RuCuP (ruthenium copper phosphide) (F-43m)
functional: MS0
D(E) averaged from about 0.2 eV below to about 0.2 eV above E_F: 0.471 states/eV per atom
Fermi velocity averaged over the Fermi surface: 6.340 10⁵ m/s

Sc3Se2P2 (C2/m)
functional: PBEsol
E_f: -1.39 eV/atom

Ba5SSe4 (Immm), +2.4% uniaxial deformation along [010]
functional: r²SCAN
unit-cell edge length a: 4.651 Å
unit-cell edge length b: 6.766 Å
c-axis lattice parameter: 23.27 Å
ρ: 4.691 g/cm^3
average nearest-neighbor distance ⟨d_NN⟩: 3.276 Å
shortest S–neighbor distance in the first coordination shell: 3.231 Å

BaSrBiBr (R-3m)
functional: r2SCAN+D4
ω_max(Γ) of the simulation cell: 126.0 cm^-1